Computed values

PBEsol run on Hf₃ZrBi₂P₂ (112̄0) [P3m1], 9.5 Å thick film finished: near-Fermi-level density of states (DOS, window half-width ≈ 0.2 eV) = 0.485 states/eV per atom
r²SCAN run on Zr₅Ni₂ [C2/c] finished: length of lattice vector a = 15.44 Å, unit-cell edge length b = 5.779 Å, unit-cell parameter c = 6.294 Å, volumetric mass density = 6.818 g/cm^3, mean NN distance = 2.576 Å, lattice angle β of the conventional cell = 95.58 degrees
BEEF-vdW run on ScZrSnC (112̄0) [P6̄m2], 8.3 Å thick film finished: near-Fermi-level density of states (DOS, window half-width ≈ 0.2 eV) = 0.626 states/eV per atom
HSEsol run on TiNi₂Si₆ [P3̄m1] finished: near-Fermi-level density of states (DOS, window half-width ≈ 0.2 eV) = 0.297 states/eV per atom
HSE06 run on SrScSn [P4/nmm] finished: near-Fermi-level density of states (DOS, window half-width ≈ 0.2 eV) = 0.987 states/eV per atom
rVV10 run on Ti₃Te₂ [I4/mmm], 2D sheet, 3L (remark: doubtful) finished: cleaving energy = 0.55 J m⁻²
r²SCAN run on Rb₂NbCl₆ [Fm3̄m], Br_Cl center, on 1 of 24 sublattice sites finished: length of lattice vector a = 10.10 Å, mean separation between the doped site and its nearest neighbour (NN) = 2.575 Å, change in cell volume per atom = 0.813 %
HSE06 run on Ta₂Ni₃Rh [Amm2] finished: computed band-gap energy = 0.00 eV